Simulation summary

PBEsol run on rhombohedral Ni₃Nb (space group No. 166) finished: density of states within about 0.4 eV of the Fermi level = 0.844 states/eV per atom, energy relative to the P21/m structure = 40.36 meV/atom
optB88-vdW run on rhombohedral Pd₃Te₈ (space group No. 148), +1.6% uniaxial strain along [0001] finished: density of states within about 0.4 eV of the Fermi level = 0.539 states/eV per atom
rVV10 run on orthorhombic CoZrSi (space group No. 62), +3% biaxial strain in the (100) plane finished: density of states within about 0.4 eV of the Fermi level = 0.758 states/eV per atom
PBEsol run on tetragonal Cu₃AgPd₂ (space group No. 139), I4/mmm order with 67% unlike pairs finished: density of states within about 0.4 eV of the Fermi level = 0.303 states/eV per atom, shear modulus (Hill average) = 45.20 GPa, Young's modulus (Hill average) = 124.5 GPa, highest zone-centre vibration of the computed cell = 232.6 cm⁻¹, energy relative to the P4/mmm order = -6.496 meV/atom, Poisson's ratio (Hill average) = 0.377
PBEsol run on tetragonal Ni₂La₃S₆ (space group No. 139) finished: density of states within about 0.4 eV of the Fermi level = 0.564 states/eV per atom
revTPSS run on rhombohedral CuAg₃Br₈ (space group No. 166), at 4 GPa finished: density of states within about 0.4 eV of the Fermi level = 0.751 states/eV per atom
PBEsol run on Cu3SbTe4 (space group Pmm2), Amm2 order finished: density of states within about 0.4 eV of the Fermi level = 0.475 states/eV per atom, energy relative to the I-42m order = 38.52 meV/atom
HISS run on Mn3FeCo2Ni6 (space group Pmm2), +1% biaxial strain in the (001) plane finished: density of states within about 0.4 eV of the Fermi level = 0.395 states/eV per atom, spin polarisation near the Fermi level = -57.25 %, largest spin moment on one atom = 3.915 μB
rMS-RPBEl run on tetragonal Pt₂Fe (space group No. 141), no spin finished: density of states within about 0.4 eV of the Fermi level = 1.663 states/eV per atom
SOGGA run on trigonal Hf₆SiAs₂ (space group No. 143) finished: density of states within about 0.4 eV of the Fermi level = 0.457 states/eV per atom
PBEsol run on orthorhombic MnB₄ (space group No. 71), spins 120° spiral finished: density of states within about 0.4 eV of the Fermi level = 0.180 states/eV per atom, largest spin moment on one atom = 0.552 μB, energy relative to the parallel start = -6.001 meV per Mn atom
rVV10 run on trigonal NbHf₄S₈Te₂ (space group No. 156), +2% uniaxial strain along [11-20], other dimensions held finished: density of states within about 0.4 eV of the Fermi level = 0.327 states/eV per atom, energy relative to the unstrained cell = 3.367 meV/atom, uniaxial stress, positive in tension = 2.214 GPa
SOGGA run on tetragonal AgLiNi₄Zr₄ (space group No. 127) finished: density of states within about 0.4 eV of the Fermi level = 0.806 states/eV per atom, energy relative to the P4/m order = 4.263 meV/atom
r2SCAN run on trigonal Sn₃Sb₂Se₆ (space group No. 162), +1.5% shear strain between [11-20] and [0001] finished: density of states within about 0.4 eV of the Fermi level = 0.138 states/eV per atom, energy relative to the unstrained cell = 0.516 meV/atom, shear stress = 0.384 GPa
PBEsol+SOC run on tetragonal Nb₂FeLaO₇Br (space group No. 123) finished: density of states within about 0.4 eV of the Fermi level = 0.255 states/eV per atom, largest spin moment on one atom = 3.555 μB, largest orbital moment on one atom, in size = 0.131 μB
HSEsol run on Fe9Co2Pd (space group P4/mmm) finished: density of states within about 0.4 eV of the Fermi level = 0.319 states/eV per atom, spin polarisation near the Fermi level = -33.37 %, largest spin moment on one atom = 3.164 μB
LDA run on cubic Ni₄PdMn (space group No. 216), spins tetrahedral finished: density of states within about 0.4 eV of the Fermi level = 1.327 states/eV per atom, largest spin moment on one atom = 3.453 μB, energy relative to the parallel start = 9.742 meV per Mn atom
PBEsol run on tetragonal Mn₃Sr₂Sb₂O₂ (space group No. 139), no spin finished: density of states within about 0.4 eV of the Fermi level = 1.153 states/eV per atom, energy relative to the ferromagnetic start = 606.9 meV per Mn atom
r2SCAN run on trigonal AlGa₅N₃P₃ (space group No. 156), on the lattice of Ga5AlN3As3 finished: density of states within about 0.4 eV of the Fermi level = 0.064 states/eV per atom
PBEsol run on hexagonal Al₃IrTa₂ (space group No. 194) finished: density of states within about 0.4 eV of the Fermi level = 0.522 states/eV per atom
r2SCAN run on monoclinic CoFe₅MnGe (space group No. 10), P2/m order with 29% unlike pairs finished: density of states within about 0.4 eV of the Fermi level = 0.596 states/eV per atom, spin polarisation near the Fermi level = -25.76 %, largest spin moment on one atom = 2.926 μB
HSE06 run on orthorhombic MnScSi (space group No. 62), on the lattice of ScMnGe finished: density of states within about 0.4 eV of the Fermi level = 0.513 states/eV per atom, largest spin moment on one atom = 3.791 μB
HSE06+D3(BJ) run on trigonal Sb₃Ga₃N₅As (space group No. 156), +0.5% biaxial strain in the (0001) plane finished: density of states within about 0.4 eV of the Fermi level = 0.152 states/eV per atom
PBEsol run on rhombohedral Al₃La₄ (space group No. 148) finished: density of states within about 0.4 eV of the Fermi level = 0.997 states/eV per atom, shear modulus (Hill average) = 17.62 GPa, Young's modulus (Hill average) = 47.35 GPa, elastic constant C11 = 85.19 GPa, elastic constant C12 = 41.64 GPa, elastic constant C13 = 24.73 GPa